Computed values

Within DFT-PBEsol, RuPt in P4/mmm, no. 123 (-1.6% biaxial strain in the (001) plane) is found to have a lowest optical-branch frequency at the BZ center (negative for an imaginary mode) of 161.9 1/cm.

MoSi2-type TaNi2 (at 15 GPa) was studied in DFT-PBEsol (remark: doubtful: differences from other cells or methods may come from unequal k-meshes, smearings or other settings), where its lowest optical-branch frequency at the BZ center (negative for an imaginary mode) equals 195.3 1/cm.

ZnSnO3 in P2/c (-1% biaxial strain in the (001) plane) was studied in MACE-MPA-0+D3(BJ) (machine-learned potential), where its lowest optical-branch frequency at the BZ center (negative for an imaginary mode) equals 48.97 1/cm.

CoPtGeSi in Pmn21 was studied in SevenNet-0 (machine-learned potential), where its lowest optical-branch frequency at the BZ center (negative for an imaginary mode) equals 55.88 1/cm.

Within DFT-r2SCAN, Al2AsN in P4/mmm, no. 123 is found to have a lowest optical-branch frequency at the BZ center (negative for an imaginary mode) of -338.0 1/cm.

Within DFT (LDA), Ga2AlP2Sb in P3m1, no. 156 is found to have a lowest optical-branch frequency at the BZ center (negative for an imaginary mode) of 54.15 1/cm.

Within PET-OMat-S+D3(BJ) (machine-learned potential), 2H-InAs is found to have a lowest optical-branch frequency at the BZ center (negative for an imaginary mode) of 37.37 1/cm.

ZnSiN2 in P3m1, no. 156 (at 3 GPa) was studied in DFT (LDA), where its lowest optical-branch frequency at the BZ center (negative for an imaginary mode) equals 167.6 1/cm.

NaHg3 in Pm-3m, no. 221 was studied in PET-OMAD-S (machine-learned potential), where its lowest optical-branch frequency at the BZ center (negative for an imaginary mode) equals 45.07 1/cm.

Within r2SCAN+rVV10, HfSSe in P-3m1, no. 164 is found to have a lowest optical-branch frequency at the BZ center (negative for an imaginary mode) of 21.61 1/cm.

Within DFT-PBEsol, Na2LiSbO4 in P-6m2, no. 187 (+1% biaxial strain in the (0001) plane, other dimensions held) is found to have a lowest optical-branch frequency at the BZ center (negative for an imaginary mode) of 94.01 1/cm.

Within revPBE+D3(BJ), Al2PBi in R-3m, no. 166 is found to have a lowest optical-branch frequency at the BZ center (negative for an imaginary mode) of 97.05 1/cm.

TiWAl6 in C2/m was studied in PET-MAD-S 1.6 (machine-learned potential), where its lowest optical-branch frequency at the BZ center (negative for an imaginary mode) equals 151.6 1/cm.

Within SevenNet-l3i5 (machine-learned potential), cubic perovskite PbSnO3 in Pm-3m, no. 221 is found to have a lowest optical-branch frequency at the BZ center (negative for an imaginary mode) of -109.6 1/cm.

Within DFT-PBEsol, SrHfO3 in Imma, no. 74 (+0.5% uniaxial strain along [100]) is found to have a lowest optical-branch frequency at the BZ center (negative for an imaginary mode) of 68.43 1/cm, a ⟨ε∞⟩ of 4.434 and a directionally averaged long-wavelength refractive index of 2.106.

Within DFT-PBE, Sc2InAlO6 in R3, no. 146 is found to have a lowest optical-branch frequency at the BZ center (negative for an imaginary mode) of 155.6 1/cm.

Within PET-OMat-S (machine-learned potential), hexagonal WC is found to have a lowest optical-branch frequency at the BZ center (negative for an imaginary mode) of 565.9 1/cm.

Within DFT-PBEsol, WC-type NbN is found to have a lowest optical-branch frequency at the BZ center (negative for an imaginary mode) of 526.6 1/cm.

ordered Ge0.75Si0.25 in P6_3mc, no. 186 was studied in GFN1-xTB (tight binding), where its lowest optical-branch frequency at the BZ center (negative for an imaginary mode) equals 43.49 1/cm.

TlPbBr3 in Pm-3m, no. 221 was studied in revPBE+D3(BJ), where its lowest optical-branch frequency at the BZ center (negative for an imaginary mode) equals -37.86 1/cm.

Within SevenNet-l3i5 (machine-learned potential), SiC3O8 in P3m1, no. 156 (remark: doubtful: it relaxed to a cell whose proportions differ from the given one's by over 8%) is found to have a lowest optical-branch frequency at the BZ center (negative for an imaginary mode) of -682.3 1/cm.

Al2NP in P-4m2, no. 115 was studied in DFT-PBE, where its lowest optical-branch frequency at the BZ center (negative for an imaginary mode) equals 117.0 1/cm, its ⟨ε∞⟩ equals 7.497 and its directionally averaged long-wavelength refractive index equals 2.738.

Within DFT-PBEsol, Cr3AlN in Pm-3m, no. 221 is found to have a lowest optical-branch frequency at the BZ center (negative for an imaginary mode) of 145.9 1/cm.

Within vdW-DF-C09, tetradymite-type Sb2SeTe2 in R-3m, no. 166 (+0.8% biaxial strain in the (0001) plane) is found to have a lowest optical-branch frequency at the BZ center (negative for an imaginary mode) of 43.78 1/cm.